Calculated properties

Ag2Pd2SnSb in P4mm | r2SCAN+rVV10 | formation energy per atom: -0.20 eV atom⁻¹
intermetallic Ag6Ga in C2/m | MACE-MPA-0 (machine-learned potential) | formation energy per atom: -0.02 eV atom⁻¹
strontium cadmium oxide (Sr2CdO3) in P-3m1 | mBEEF | formation energy per atom: -2.37 eV atom⁻¹
TaMoC2 in R3m | PBEsol | formation energy per atom: -0.35 eV atom⁻¹
SnSi6C in P-42m | LDA (remark: doubtful: it includes the strain energy of another functional's geometry) | formation energy per atom: 0.30 eV atom⁻¹
Hf3ZrN4 in Pmmm | AM05 | formation energy per atom: -2.04 eV atom⁻¹
ordered Mg0.2Hg0.4Zn0.4Se in Imm2 | PBEsol | formation energy per atom: -0.57 eV atom⁻¹
ordered K0.5Na0.5ZnAs in P-3m1 | PBEsol | formation energy per atom: -0.41 eV atom⁻¹